First-principles data

At the r²SCAN level, a K-for-Na substitution (next to 3 As, 1 Li and 2 Na) in ordered CsNa₁.₅Li₀.₅As (Pm) (substitution level 1/12) shows a lattice constant a of 7.265 Å, a lattice constant b of 4.979 Å, a lattice constant c of 7.178 Å, a mean distance from the doped site to its 6 nearest neighbours of 3.316 Å and a change in volume per atom of 0.449 %. At the PBEsol level, a Pd-for-Cu substitution (site 1 of 7) in Ni₅Cu₇ (P3m1) (4.76% Pd substitution) shows a lattice constant a of 2.491 Å, a lattice constant c of 24.57 Å, a mean distance from the doped site to its 12 nearest neighbours of 2.523 Å and a change in volume per atom of 1.094 %. At the r²SCAN level, Sc6NiZn5 (Cmmm) shows a lattice constant a of 4.671 Å, a lattice constant b of 13.98 Å, a lattice constant c of 6.596 Å, a density of 5.051 g/cm³, a mean distance to the nearest neighbour of 2.818 Å and a shortest distance between two atoms of 2.780 Å. At the PBEsol level, a Fe-for-Ga substitution in hexagonal YGaO₃ (P6₃cm) (substitution level 1/6) shows a lattice constant a of 6.042 Å, a lattice constant c of 11.60 Å, a mean distance from the doped site to its 5 nearest neighbours of 1.989 Å and a change in volume per atom of 0.183 %. At the r²SCAN level, GeSi₂N₄ (P2₁/m) shows a lattice constant a of 7.726 Å, a lattice constant b of 2.960 Å, a lattice constant c of 7.762 Å and a β of the conventional cell of 119.7 °. According to PBEsol, Sc2Fe3Si (P63/mmc) has a lattice constant a of 4.905 Å, a lattice constant c of 7.791 Å, a density of 5.842 g/cm³, a mean distance to the nearest neighbour of 2.529 Å and a shortest distance between two atoms of 2.378 Å. In the lab, it shows a = 4.962, c = 8.079 Å (Mg2Cu3Si type, X-ray diffraction). At the r²SCAN level, a Sb-for-C substitution in rhombohedral β-CuCNS (substitution level 1/8) shows a lattice constant a of 3.845 Å, a lattice constant c of 16.45 Å, a mean distance from the doped site to its nearest neighbour of 1.902 Å and a change in volume per atom of 2.700 %. According to r²SCAN, a Zn-for-Si substitution in Hf₂Si (I4/mcm) (substitution level 1/8) has a lattice constant a of 6.575 Å, a lattice constant c of 5.178 Å, a mean distance from the doped site to its 10 nearest neighbours of 2.771 Å and a change in volume per atom of 0.669 %. According to r²SCAN, CoNi₂Ga₆ (P3̄m1) has a lattice constant a of 3.998 Å and a lattice constant c of 9.614 Å. According to r²SCAN, W substituting for Si (next to 6 Co and 3 Ti) in TiCoSi (P31m) (1 in 9) has a lattice constant a of 5.986 Å, a lattice constant c of 3.755 Å, a mean distance from the doped site to its 9 nearest neighbours of 2.499 Å and a change in volume per atom of 1.884 %. According to r²SCAN, a Sn-for-P substitution in ordered BeGe₀.₅Si₀.₅P₂ (I4̄) (substitution level 1/16) has a lattice constant a of 5.171 Å, a lattice constant c of 10.45 Å, a mean distance from the doped site to its 4 nearest neighbours of 2.472 Å and a change in volume per atom of 2.339 %. According to r²SCAN, a S-for-Se substitution in ScAgSe₂ (P4̄2₁m) (substitution level 1/16) has a lattice constant a of 6.574 Å, a lattice constant c of 4.029 Å, a mean distance from the doped site to its 5 nearest neighbours of 2.624 Å and a change in volume per atom of -0.735 %. At the r²SCAN level, FePt2Ni (P4/mmm) shows a lattice constant a of 3.859 Å and a lattice constant c of 3.635 Å. Experiment gives it a = 3.871, c = 3.635 Å (ferronickelplatinum). At the r²SCAN level, a N-for-C substitution (next to 2 Nb and 2 Si) in NbSi₂C₃ (Cm) (substitution level 1/15) shows a lattice constant a of 5.567 Å, a lattice constant b of 9.624 Å, a lattice constant c of 3.104 Å, a mean distance from the doped site to its 4 nearest neighbours of 1.975 Å and a change in volume per atom of -0.570 %. At the PBEsol level, CrCo₃ (Pm3̄m) shows a lattice constant a of 3.445 Å. At the r²SCAN level, an I-for-S substitution (site 3 of 3) in hexagonal Ga₂S₃ (substitution level 1/18) shows a lattice constant a of 6.559 Å, a lattice constant c of 18.41 Å, a mean distance from the doped site to its 2 nearest neighbours of 2.671 Å and a change in volume per atom of 4.217 %.